| Crystal | System | Functional | Remark | Result |
|---|---|---|---|---|
| C2H5 adlayer on the Mo(110) surface | 1.12 nm² surface supercell | rev-vdW-DF2 | a forced packing, past saturation | E_f per adsorbate at 9.8 nm⁻² (average, referenced to CH4(g) and H2(g)) 1.64 eV |
| an adlayer of CH3O on Si-terminated tetragonal MoSi2(112) | 1.24 nm² cell | optB88-vdW//rev-vdW-DF2 | not checked against measurements; the surface itself rearranges; at best metastable in rev-vdW-DF2; may be far too high, as forms that rebuild the surface were set aside | average formation energy per adsorbate at a coverage of 12.1 nm⁻², relative to gas-phase CH4, H2O and H2 0.55 eV |